{"compound": "hexagonal TiMnAs", "space_group": "P-62m", "method": "r2SCAN meta-GGA", "mean atomic volume [Å^3/atom]": 14.7}
{"compound": "tetragonal Be3P2", "space_group": "I41/acd", "method": "r2SCAN meta-GGA", "magnetic moment per atom [Bohr magnetons per atom]": 0.00}
{"compound": "monoclinic Mo3B4O15", "space_group": "Pm", "method": "r2SCAN meta-GGA", "K0 [GPa]": 28}
{"compound": "tetragonal Ag2ZnSb", "space_group": "P4/nmm", "method": "r2SCAN+rVV10", "density ρ [g/cm³]": 8.70, "energy above the convex hull of competing phases [meV/atom]": 37, "atomisation energy per atom [eV atom⁻¹]": 2.70, "density of states at the Fermi energy [per eV per atom]": 0.29}
{"compound": "(010)-oriented orthorhombic CaSiN2 surface", "space_group": "Cmce", "method": "r2SCAN meta-GGA", "ionization potential (IP) [eV]": 2.23}
{"compound": "Ba2CuInS4", "space_group": "P-4m2", "method": "r2SCAN meta-GGA", "density ρ [g/cm³]": 3.97, "energy above the convex hull of competing phases [meV/atom]": 103, "atomisation energy per atom [eV atom⁻¹]": 4.22}
{"compound": "hexagonal V2CN", "space_group": "P63/mmc", "method": "r2SCAN meta-GGA", "elastic shear modulus [GPa]": 222, "tensile modulus [GPa]": 543}
{"compound": "monoclinic NiSbO(PO4)", "space_group": "P21/c", "method": "r2SCAN+U+rVV10", "density ρ [g/cm³]": 4.87, "energy above the convex hull of competing phases [meV/atom]": 29}